Q: What does PBE+D3 give for the (010) face of monoclinic InGaAl₂Sb₄ [Cm, #8] (4.4-Å-thick slab) (remark: doubtful: it includes the strain energy of another functional's geometry)?
A: The surface formation energy is 0.55 J/m^2.

Task: estimate the PBE result for the (010) face of monoclinic CdHg₂ZnS₄ [Cm, #8] (8.2-Å-thick slab).
Answer: surface formation energy 0.22 J/m^2